Calculations on KCeGeSe4 (P2_1) with r2SCAN+rVV10 yield a barycentre of the filled part of the Ge 4s band referenced to the valence band edge Ev of -10.30 eV, a n(Ge 4p) per atom summed over filled states of 2.3, a n(Se 4p) per atom summed over filled states of 4.6 and a barycentre of the filled part of the Se 4p band referenced to the valence band edge Ev of -2.76 eV.

Calculations on YSc2In3Se6 (C2/m) with r2SCAN+rVV10 yield a barycentre of the filled part of the Se 4p band referenced to the valence band edge Ev of -3.62 eV.

Calculations on NaAuUSe3 (Cmcm) with r2SCAN+rVV10 yield a barycentre of the filled part of the Se 4p band referenced to the valence band edge Ev of -2.89 eV.

With r2SCAN+rVV10, we obtain for CsK2ScI6 (R3) a barycentre of the filled part of the I 5p band referenced to the valence band edge Ev of -0.95 eV.

With r2SCAN+rVV10, we obtain for Rb2NbI2Cl4 (Fmmm) a barycentre of the filled part of the Cl 3p band referenced to the valence band edge Ev of -3.74 eV.

Calculations on Ba3InSe4Br (I4/mcm) with r2SCAN+rVV10 yield a barycentre of the filled part of the Se 4p band referenced to the valence band edge Ev of -1.30 eV, a n(Br 4p) per atom summed over filled states of 5.8 and a barycentre of the filled part of the Br 4p band referenced to the valence band edge Ev of -2.81 eV.

With r2SCAN+rVV10, we obtain for CsNd2Ag3Te5 (Cmcm) a barycentre of the filled part of the Te 5s band referenced to the valence band edge Ev of -10.98 eV, a n(Te 5p) per atom summed over filled states of 4.7 and a barycentre of the filled part of the Te 5p band referenced to the valence band edge Ev of -2.36 eV.

With r2SCAN+U, we obtain for KBaUCl6 (P-31c) a barycentre of the filled part of the U 5f band referenced to the valence band edge Ev of -0.07 eV, a n(Cl 3p) per atom summed over filled states of 5.6 and a barycentre of the filled part of the Cl 3p band referenced to the valence band edge Ev of -4.02 eV.